Simulation summary

At the DD-PBE0 on HSE06 geometries level, Cl on O's site next to Mg on Al's site in α-Al2O3 [R-3c] (charge +1, spin 1/2, about C1 symmetry, nucleus: Cl with 3 Al at 2.13 to 2.26 Å and 1 Mg at 2.32 Å, part of the defect, 2.75 Å from the atom with the most spin) (remark: this charge is never the stable one) shows a ³⁵Cl NQCC of 14.6 MHz and a local spin population from Voronoi analysis of 0.005 electrons.

At the DD-PBE0 on HSE06 geometries level, the titanium-chlorine pair (TiSi–ClC) in 4H-silicon carbide (4H polytype, charge +1, spin 1, on the quasi-cubic site of C and the quasi-cubic site of Si, about Cs symmetry, nucleus: Cl with 3 Si at 2.24 to 2.57 Å and 1 Ti at 2.41 Å, part of the defect, 2.41 Å from the atom with the most spin) (remark: the ground state is unsure) shows a ³⁵Cl NQCC of 15.4 MHz and a local spin population from Voronoi analysis of 0.054 electrons.

At the PBEsol on HSE06 geometries level, Cl on O's site next to Mg on Ga's site in beta-Ga2O3 [C2/m] (charge +1, spin 1/2, on the O site with 3 Ga at a mean 1.91 Å and the Ga site with 6 O at a mean 2.00 Å, about C1 symmetry, nucleus: Cl with 2 Ga at 2.24 to 2.40 Å and 1 Mg at 2.40 Å, part of the defect, 3.14 Å from the atom with the most spin) shows a ³⁵Cl NQCC of -19.3 MHz and a local spin population from Voronoi analysis of 0.004 electrons.

According to HSE, the oxygen-chlorine pair (O_i–Cl_O) in monoclinic zirconia (charge -2, spin 1/2, on the O site with 3 Zr at a mean 2.09 Å, about C1 symmetry, nucleus: Cl with 4 Zr at 2.46 to 2.79 Å and 6 O at 2.52 to 2.81 Å, part of the defect, 2.48 Å from the atom with the most spin) has a ³⁵Cl NQCC of 11.4 MHz, an asymmetry parameter of the electric-field-gradient (EFG) tensor of 0.69, a local spin population from Voronoi analysis of 0.015 electrons, a local s-channel spin population (PAW-sphere projection) of -0.001 electrons, a p-orbital spin population in the atom's PAW sphere of -0.005 electrons and a d-orbital spin population in the atom's PAW sphere of 0.005 electrons.